Computed values

the SrN₂O₆(100)/RuS₂(100) interface was studied in r²SCAN+rVV10 with HSE06 band edges, where its valence offset (film less substrate) equals -2.86 eV and its conduction offset (film less substrate) equals 1.17 eV. Within r²SCAN+rVV10, a SrHg(110)/InSb(110) junction is found to have a shortest distance across of 2.97 Å and an interface dipole of -1.48 eV. Fm-3m HoTe(100) on C2/c Bi2Se3O10(110) was studied in r²SCAN+rVV10, where its shortest distance across equals 2.07 Å and its interface dipole equals -0.935 eV. cubic double perovskite AlSr₂SbO₆ was studied in DD-RSH-CAM with spin-orbit coupling, where its calculated excess of the least direct gap over the band gap by DD-RSH-CAM equals 0.00 eV. Within r²SCAN+rVV10 with HSE06 band edges, R-3m KLuS2(0001) on Imma Ca3GeO(110) is found to have a valence offset (film less substrate) of -3.09 eV and a conduction offset (film less substrate) of -0.417 eV. a NdGa₂(101̄2)/CrN(100) junction was studied in r²SCAN+rVV10, where its shortest distance across equals 1.97 Å and its interface dipole equals 0.669 eV. Within r²SCAN+rVV10, R-3c IrF3(0001) on R-3c Al2O3(0001) is found to have a work of separation of 3.10 J/m², a shortest distance across of 1.83 Å and an interface dipole of 1.12 eV. the CsO(010)/TbVO₄(100) interface was studied in r²SCAN+rVV10 with HSE06 band edges (remark: 4f levels left out), where its valence offset (film less substrate) equals 3.29 eV and its conduction offset (film less substrate) equals 2.06 eV. the Ca₃V₂O₈(100)/LiC(011) interface was studied in r²SCAN+rVV10 with HSE06 band edges, where its valence offset (film less substrate) equals -1.30 eV and its conduction offset (film less substrate) equals -0.942 eV. the Pb(111)/SrS(100) interface was studied in r²SCAN+rVV10 with HSE06 band edges (remark: this method failed a lab check: a barrier's change between two metals on one substrate), where its electron barrier equals 1.03 eV and its hole barrier equals 2.38 eV. Within r²SCAN+rVV10, a Nb₃Ge(100)/Ca₃VN₃(100) junction is found to have a shortest distance across of 1.98 Å and an interface dipole of 1.98 eV. the Cu₃TaSe₄(110)/KBr(110) interface was studied in r²SCAN+rVV10 with HSE06 band edges, where its valence offset (film less substrate) equals 2.22 eV and its conduction offset (film less substrate) equals -0.900 eV. Ti2NbGa [Cmcm] was studied in r2SCAN meta-GGA, where its formation energy equals -0.36 eV/atom. Within r²SCAN+rVV10, I4/mmm BaO2(110) on P4/nmm LaOBr(001), fit 2 is found to have a work of separation of 0.295 J/m², a shortest distance across of 3.38 Å and an interface dipole of -0.349 eV. Within r2SCAN meta-GGA, the (11-23) surface of Mg3Ga2Se6 [R3] is found to have a surface energy of 0.43 J/m2. Within r²SCAN+rVV10, a LaRh₂(100)/MoO₃(100) junction (remark: this method failed a lab check: work of separation) is found to have a work of separation of 2.72 J/m². a ZrSe₃/ZrNCl heterobilayer was studied in r²SCAN+rVV10, where its binding energy equals 13.7 meV/Å², its spacing equals 3.46 Å and its interface dipole equals 0.0369 eV. InOCl on PbI2 was studied in r²SCAN+rVV10 with HSE06 band edges, where its electron barrier from the lower sheet into the upper equals -0.222 eV. Within r²SCAN+rVV10, Pm-3m TiRu(111) on Pnma BiF3(100) (remark: this method failed a lab check: work of separation) is found to have a work of separation of 2.28 J/m². Within r²SCAN+rVV10, an Ag(111)/Ba₅Sb₄(201) junction, coincidence cell 2 (remark: this method failed a lab check: work of separation) is found to have a work of separation of 1.20 J/m². the AuSn(101̄1)/PbTe(100) interface was studied in r²SCAN+rVV10 with HSE06 band edges (remark: this method failed a lab check: a barrier's change between two metals on one substrate), where its hole barrier equals 0.639 eV. a ZrS₂(0001)/Ba₂TiO₄(001) junction was studied in r²SCAN+rVV10, where its work of separation equals 0.325 J/m², its shortest distance across equals 3.19 Å and its interface dipole equals 0.923 eV. the Pt(111)/SrZn₂As₂(0001) interface was studied in r²SCAN+rVV10 with HSE06 band edges (remark: this method failed a lab check: a barrier's change between two metals on one substrate), where its electron barrier equals 0.640 eV and its hole barrier equals 0.447 eV. Within r²SCAN+rVV10, a Mo₂N(100)/La₂O₂Te(102) junction is found to have a shortest distance across of 2.03 Å and an interface dipole of 1.77 eV. Within r2SCAN meta-GGA, an a-Zr₀.₇Be₀.₃O₁.₇ gate dielectric on 4H-SiC (remark: a learned potential made the glass) is found to have an insulator density of 4.81 g/cm³ and an insulator's optical permittivity of 4.16. P63/mmc Dy(0001) on P63/mmc WS2(0001) was studied in r²SCAN+rVV10 (remark: this method failed a lab check: work of separation), where its work of separation equals 1.48 J/m². a ZrSeS/MoTeSe heterobilayer was studied in r²SCAN+rVV10 with HSE06 band edges, where its electron barrier from the lower sheet into the upper equals -0.657 eV. Within r²SCAN+rVV10, an YB₂(101̄1)/As₂SO₆(001) junction is found to have a shortest distance across of 2.12 Å and an interface dipole of -1.86 eV. Within HSE06 with spin–orbit coupling, the Ga₀.₆₂₅In₀.₃₇₅As/In₀.₁₈₇₅Al₀.₁₈₇₅Ga₀.₆₂₅As interface, pseudomorphic on GaAs(001) is found to have an electron barrier from the first layer into the second of 0.339 eV, a hole barrier from the first layer into the second of 0.174 eV, a calculated first layer's gap of 0.823 eV and a calculated second layer's gap of 1.34 eV. Fm-3m HoTe(100) on Pmc21 ScAlN2(010) [wurtzite (10-10)] was studied in r²SCAN+rVV10 (remark: this method failed a lab check: work of separation), where its work of separation equals 1.56 J/m². Within r²SCAN+rVV10 with HSE06 band edges, P63/mmc Na3P(0001) on P63/mmc MoSe2(0001) is found to have a valence offset (film less substrate) of 0.754 eV and a conduction offset (film less substrate) of 0.510 eV. Within HSE06 with spin–orbit coupling, Ge/Hg0.3125Cd0.0625Mg0.625S on Ge(110) is found to have a hole barrier from the first layer into the second of 2.21 eV, a calculated first layer's gap of 0.716 eV and a calculated second layer's gap of 2.53 eV.